Computed values

Crystal  Space group  System  Functional  Remark  Result  lab value
NaNbO3 (sodium niobium oxide)  R3m  -0.75% biaxial strain in the (0001) plane  DFT-PBE  -  unit-cell parameter a 5.589 Å; lattice constant c 7.013 Å; density 4.303 g/cm³; d_max from O to its first coordination shell 2.113 Å; strain perpendicular to the (0001) plane 0.630 %  unstrained NaNbO3 (orthorhombic, Pbcm): density = 4.55 g/cm³
Li2RbBiI6  Fm-3m  -  SevenNet-0 (machine-learned potential)  -  lowest ω_opt(Γ) (< 0 if imaginary) 13.81 cm-1  -
La2ScAlO6  I4/m  -0.8% biaxial strain in the (001) plane  DFT-PBEsol  -  unit-cell parameter a 5.450 Å; lattice constant c 7.894 Å; density 6.314 g/cm³; ⟨d_NN⟩ 2.028 Å; shortest bond length from Al to its first coordination sphere 1.897 Å; d_max from Al to its first coordination shell 1.899 Å  -
Mn3ZnTe4  P-43m  -  DFT-r2SCAN  -  magnetic moment per atom 1.88 Bohr magnetons per atom  -
ScSe (scandium monoselenide)  P-3m1  -  DFT (LDA)  doubtful: it includes the strain energy of another functional's geometry  enthalpy of formation -1.55 eV per atom  -
Ge2ScSbTe5  Cm  -  rSCAN  -  directionally averaged hole effective mass (harmonic mean) 0.189 m_e  -
GeC (germanium carbide)  P63/mmc  -  PBE+D3(BJ)  -  enthalpy of formation 0.85 eV per atom  -
ZrS2 (zirconium(IV) sulfide)  -  sheet, +1.5% uniaxial strain along a shortest lattice vector  DFT-r2SCAN  -  ionisation energy 6.79 eV  -
tetragonal perovskite barium titanium oxide  -  -0.75% biaxial strain in the (100) plane  CHGNet 0.3.0+D3(BJ) (machine-learned potential)  -  E_strained − E_unstrained 1.008 meV atom⁻¹; mean in-plane stress σ_∥ (positive = tensile) -1.603 GPa  -
MoReS4  P-6m2  at 6 GPa  PBE+D3(BJ)  -  near-Fermi-level density of states (DOS, window half-width ≈ 0.2 eV) 0.458 states/eV per atom  -
V3Ni2Si  Fd-3m  -  DFT-PBE  -  atomic volume 12.5 Å³ per atom  -
Ba2SrHf3O9  Cmmm  on the lattice of Ba2SrTi3O9  HSEsol  -  calculated E_g^dir 5.339 eV  -